BiSbTe$_{3}$ (space group P2/m), nickel interstitial defect, an ordered alloy, with the pure elements as reservoirs by r2SCAN+rVV10 with HSE06 band edges (remark: an unsure finite-size correction; a lower state may be missing; not checked against measurements) => E$_{form}$ (E$_{F}$ at midgap) 0.76 eV, thermodynamically stable charge state at E$_{F}$ = E$_{VBM}$ + E$_{g}$/2 0.00 e
GaAlSb2 (space group P-4m2), Ba on Al's site, an ordered alloy, with the pure elements as reservoirs by DFT-HSE06 (remark: not checked against measurements) => E$_{form}$ (E$_{F}$ at midgap) 1.16 eV, thermodynamically stable charge state at E$_{F}$ = E$_{VBM}$ + E$_{g}$/2 -1 e, ΔE$_{f}$(q = +1) with the Fermi energy at the VBM 0.98 eV, ΔE$_{f}$(q = 0) with the Fermi energy at the VBM 1.33 eV, ΔE$_{f}$(q = -1) with the Fermi energy at the VBM 1.71 eV
As$_{2}$Se$_{3}$ (space group C2/m), cadmium atom occupying an arsenic lattice site, on the 4i site with 6 Se neighbours at a mean 2.68 Å, with the pure elements as reservoirs by rev-vdW-DF2 with HSE06 band edges (remark: not checked against measurements) => E$_{form}$ (E$_{F}$ at midgap) -0.44 eV, thermodynamically stable charge state at E$_{F}$ = E$_{VBM}$ + E$_{g}$/2 -1 e
YAG (Y3Al5O12) (space group Ia-3d), Li on Al's site, on the 24d site with 4 O neighbours at a mean 1.77 Å, with the pure elements as reservoirs by r2SCAN with HSE06 band edges (remark: not checked against measurements) => E$_{form}$ (E$_{F}$ at midgap) 4.77 eV, thermodynamically stable charge state at E$_{F}$ = E$_{VBM}$ + E$_{g}$/2 -2 e
Al$_{8}$SbAs$_{7}$ (space group F$\bar{4}$3m), sulfur atom occupying an antimony lattice site, an ordered alloy, with the pure elements as reservoirs by DFT-HSE06 (remark: not checked against measurements) => E$_{form}$ (E$_{F}$ at midgap) -1.60 eV, thermodynamically stable charge state at E$_{F}$ = E$_{VBM}$ + E$_{g}$/2 1 e, ΔE$_{f}$(q = +1) with the Fermi energy at the VBM -2.43 eV
α-GeSe, lead atom occupying a germanium lattice site, with the pure elements as reservoirs by r2SCAN+rVV10 with HSE06 band edges (remark: not checked against measurements) => E$_{form}$ (E$_{F}$ at midgap) -0.74 eV, thermodynamically stable charge state at E$_{F}$ = E$_{VBM}$ + E$_{g}$/2 0.00 e
orthorhombic Sb$_{2}$Se$_{3}$ (space group Pnma), bromine atom occupying a selenium lattice site, on the 4c site with 3 Sb neighbours at a mean 2.76 Å, with the pure elements as reservoirs by r2SCAN+rVV10 with HSE06 band edges (remark: a lower state may be missing; not checked against measurements) => E$_{form}$ (E$_{F}$ at midgap) -0.39 eV, thermodynamically stable charge state at E$_{F}$ = E$_{VBM}$ + E$_{g}$/2 1 e
bixbyite Sc$_{2}$O$_{3}$, tantalum atom occupying a scandium lattice site, on the 24d site with 6 O neighbours at a mean 2.12 Å, in the growth that favours it most, with chemical potentials relative to the elements of 0 eV for Ta and -2.91 eV for Sc by r2SCAN with HSE06 band edges (remark: not checked against measurements) => E$_{form}$ (E$_{F}$ at midgap) -1.86 eV
Ga$_{7}$AlAs$_{8}$ (space group F$\bar{4}$3m), iron atom occupying an aluminum lattice site, an ordered alloy, with the pure elements as reservoirs by DFT-HSE06 (remark: a hybrid suits this metal reservoir poorly; not checked against measurements) => E$_{form}$ (E$_{F}$ at midgap) 1.32 eV, thermodynamically stable charge state at E$_{F}$ = E$_{VBM}$ + E$_{g}$/2 -1 e, ΔE$_{f}$(q = 0) with the Fermi energy at the VBM 1.66 eV, ΔE$_{f}$(q = -1) with the Fermi energy at the VBM 2.06 eV
zinc-blende GaSb (space group F-43m), Gd on Ga's site, with the pure elements as reservoirs by rev-vdW-DF2 with HSE06 band edges (remark: an unsure finite-size correction; the guest's 4f shell is frozen; not checked against measurements) => E$_{form}$ (E$_{F}$ at midgap) -0.09 eV, thermodynamically stable charge state at E$_{F}$ = E$_{VBM}$ + E$_{g}$/2 0.00 e
MgZn$_{7}$Se$_{8}$ (space group F$\bar{4}$3m), gadolinium atom occupying a magnesium lattice site, an ordered alloy, with the pure elements as reservoirs by rev-vdW-DF2 with HSE06 band edges (remark: the guest's 4f shell is frozen; not checked against measurements) => E$_{form}$ (E$_{F}$ at midgap) -0.34 eV, thermodynamically stable charge state at E$_{F}$ = E$_{VBM}$ + E$_{g}$/2 1 e
Zn$_{4}$SeS$_{3}$ (space group P$\bar{4}$3m), molybdenum interstitial defect, an ordered alloy, with the pure elements as reservoirs by r2SCAN with HSE06 band edges (remark: a lower state may be missing; not checked against measurements) => E$_{form}$ (E$_{F}$ at midgap) 4.05 eV, thermodynamically stable charge state at E$_{F}$ = E$_{VBM}$ + E$_{g}$/2 2 e
Al4Sb3As (space group P-43m), interstitial Ag, an ordered alloy, with the pure elements as reservoirs by r2SCAN+rVV10 with HSE06 band edges (remark: a lower state may be missing; not checked against measurements) => E$_{form}$ (E$_{F}$ at midgap) 1.12 eV, thermodynamically stable charge state at E$_{F}$ = E$_{VBM}$ + E$_{g}$/2 1 e
Ge$_{4}$SeS$_{3}$ (space group P$\bar{1}$), nickel interstitial defect, an ordered alloy, with the pure elements as reservoirs by r2SCAN+rVV10 with HSE06 band edges (remark: a lower state may be missing; not checked against measurements) => E$_{form}$ (E$_{F}$ at midgap) 0.65 eV, thermodynamically stable charge state at E$_{F}$ = E$_{VBM}$ + E$_{g}$/2 0.00 e
cubic Dy$_{2}$O$_{3}$, sodium interstitial defect, with the pure elements as reservoirs by rev-vdW-DF2 with HSE06 band edges (remark: a lower state may be missing; the guest's 4f shell is frozen; not checked against measurements) => E$_{form}$ (E$_{F}$ at midgap) 0.54 eV
GaAl$_{3}$P$_{4}$ (space group P$\bar{4}$3m), sodium atom occupying a gallium lattice site, an ordered alloy, with the pure elements as reservoirs by DFT-HSE06 (remark: not checked against measurements) => E$_{form}$ (E$_{F}$ at midgap) 2.93 eV, thermodynamically stable charge state at E$_{F}$ = E$_{VBM}$ + E$_{g}$/2 -2 e, ΔE$_{f}$(q = 0) with the Fermi energy at the VBM 3.65 eV, ΔE$_{f}$(q = -1) with the Fermi energy at the VBM 4.27 eV, ΔE$_{f}$(q = -2) with the Fermi energy at the VBM 5.23 eV